Simulation summary

Within r2SCAN, Pb2RuTaO6 (space group P4/mmm) (-2% biaxial strain in the (110) plane) is found to have an out-of-plane strain ε$_⊥$ for the (110) orientation of 1.942 %.

Within revTPSS, NbSi$_7$C$_8$ (space group No. 156) is found to have a V/N of 11 Å³/atom.